Computed values

1. tetragonal CaCdLaAg intermetallic [P4mm, No. 99]: GGA-PBEsol Debye temperature from elastic constants 197.6 K
2. tetragonal Ti2ZnGa intermetallic [P4/mmm, No. 123]: HSE Debye temperature from elastic constants 388.0 K
3. tetragonal PtPd2In intermetallic [P4/mmm, No. 123]: r²SCAN Debye temperature from elastic constants 264.1 K
4. tetragonal IrCu2Zn intermetallic [I4/mmm, No. 139]: GGA-PBEsol Debye temperature from elastic constants 298.3 K